DFT results

Formula, Method, Remark, Share of the highest filled state on Ga [%], Share of the highest filled state on Zn [%], Share of the highest filled state on O [%]
amorphous Ga-Zn oxide (Ga:Zn = 5:1), HSE06, a learned potential made the glass, 4, 10, 86